DFT results

We ran HSEsol on a (101̄1)-oriented slab of sodium lithium lead antimonide Na₂Li₂PbSb₂ (~8 Å thick, indexed on the ordered crystal's axes, outermost Li replaced by Ag) and found that its calculated electronic band gap is 0.63 eV.
When a neutral Sn-on-Pt antisite (next to 3 S and 3 Se) in SnPt3S3Se5 (space group Pm) (24-atom cell) is calculated with rVV10, the density of states within about 0.4 eV of the Fermi energy is 0.184 states/eV per atom.
When the lanthanum ruthenium palladium silicide LaRuPdSi₂ (space group I4̄m2) is calculated with PET-MAD-S 1.6 (machine-learned potential), the VRH shear modulus G is 60.37 GPa, the E_VRH is 151.7 GPa, the stiffness matrix element C11 is 203.6 GPa, the stiffness matrix element C12 is 93.81 GPa, the stiffness matrix element C13 is 73.27 GPa and the stiffness matrix element C33 is 108.3 GPa.
We ran r²SCAN+SOC on Zr3Ti2TaN6 (space group C2/m) and found that its density of states within about 0.4 eV of the Fermi energy is 0.394 states/eV per atom.
We ran BEEF-vdW on the neutral H interstitial (Hᵢ) in TaMoCo₅Al intermetallic (space group Amm2) (32 atoms/cell) and found that its spin polarization around the Fermi energy is 0.29 %, its total magnetization of the cell is 2.399 μB and its maximum local spin moment is 0.471 μB.
When La₂Pd₃ZnSn₄ intermetallic (space group C222) is calculated with HSE03, the density of states within about 0.4 eV of the Fermi energy is 0.366 states/eV per atom.
We ran DFT-PBEsol on Pd-site Zn (ZnPd) in palladium nickel aluminum phosphide Pd₄NiAlP (space group P4/mmm) (1 in every 16 substituted) and found that its energy of substitution is 0.99 eV.
When HCuTlSO5 (space group P21/m) is calculated with DFT-HSE06 (remark: doubtful), the calculated largest energy gap near the Fermi level is 3.775 eV.
When Pd-site Pt (PtPd) (next to 2 Cu, 2 In and 8 Pd) in Pd₆CuIn intermetallic (space group P4/mmm) (1 in every 24 substituted) is calculated with PET-MAD-S 1.6 (machine-learned potential), the energy of substitution is -0.08 eV.
When the (010) face of barium silver fluoride BaAgF₆ (space group C2/m) (film thickness 7.7 Å) is calculated with DFT-PBEsol, the density of states within about 0.2 eV of the Fermi energy is 0.322 states/eV per atom.
We ran DFT-PBEsol on ordered V₂Al₀.₂₅Ga₀.₇₅ (space group Immm) and found that its E_form is -0.22 eV per atom.
We ran r²SCAN+rVV10 on Cu substituting for Be in Be2Cl3I (space group Cm) (1 in 12) and found that its total magnetization of the cell is 1 μB and its maximum local spin moment is 0.504 μB.
When the niobium tungsten titanium oxide Nb₂WTiO₈ (space group Cmmm) is calculated with DFT-PBEsol, the atomic volume is 11.2 Å³ per atom.
We ran DFT-PBEsol on a neutral Rh vacancy defect (VRh) (site 2 of 3) in La₂Rh₄ZnGa₃ intermetallic (space group P4̄m2) (30-atom supercell, referenced to the pure elements) and found that its formation enthalpy is 1.76 eV.
We ran rVV10 on a neutral Re vacancy defect (VRe) (4-fold site) in Mo₂Re₂S₅Te₃ (space group Pm) (48-atom supercell, referenced to the pure elements) and found that its formation enthalpy is 0.90 eV.
We ran DFT-PBEsol on YNiIn intermetallic (space group P6̄2m) and found that its atomic volume is 19.4 Å³ per atom.
We ran r²SCAN+rVV10 on a sheet of Sr2CaI6 and found that its electron affinity χ is 2.54 eV.
We ran optB88-vdW on a neutral As vacancy defect (VAs) (site 6 of 7) in indium gallium aluminum arsenide In₃GaAl₃As₇ (space group Imm2) (28-atom supercell, referenced to the pure elements) (remark: doubtful: it includes the strain energy of another functional's geometry) and found that its formation enthalpy is 2.36 eV.
We ran DFT-HSE06 on the (110) face of CrRh intermetallic (space group P4/mmm) (film thickness 9.2 Å) and found that its electron work function is 4.41 eV.
We ran DFT-r2SCAN on TaOs intermetallic (space group C2/c) and found that its calculated electronic band gap is 0.00 eV. Experimentally, TaOs (phase not stated) has a band gap of 0 eV (a metal, no gap).
We ran DFT-HSE06 on YRuZn₂ intermetallic (space group I4/mmm) and found that its density of states within about 0.2 eV of the Fermi energy is 0.285 states/eV per atom and its average Fermi velocity is 7.698 10⁵ m/s.
We ran r²SCAN+rVV10 on a freestanding sheet of GeBi₂S₂Te₂ (space group R3m) (1 monolayer) and found that its mean nearest-neighbour distance is 2.869 Å, its vertical height h between the lowest and highest atoms is 10.64 Å and its cell length a is 4.104 Å.
We ran r²SCAN+SOC on the strontium rhodium gold nitride Sr₂RhAuN (space group P4/mmm) and found that its density of states within about 0.4 eV of the Fermi energy is 0.371 states/eV per atom.
We ran DFT-r2SCAN on Ge-site Sb (SbGe) in Zr₃Ti₃Ge₂Si (space group P31m) (1 in every 12 substituted) and found that its energy of substitution is 0.08 eV.